intergranular nitrogen diffusion along the Σ3(112)[1-10] symmetrical tilt boundary in fcc copper by r²SCAN (remark: this method missed its lab check) => segregation energy from its most stable site in bulk Cu (negative if bound) -0.39 eV